[a mean-field microkinetic model on RPBE//rev-vdW-DF2 (worse than guessing on published processes)] thermal ALD of ruthenium on Ru(0001) with RuOF4 as the precursor, followed by NH3 and then H2, doses: 10 Pa for 2 s then 100 Pa for 10 s then 100 Pa for 10 s, with 5 s purges (remark: this model missed its lab check; depends on steps whose barriers are unknown; etching; that may be false, as this functional puts deposition too far uphill; etching may be this functional's error): net Ru deposition per ALD cycle at 300 °C = -0.68 atoms/nm², net Ru deposition per ALD cycle at 400 °C = -1.3 atoms/nm²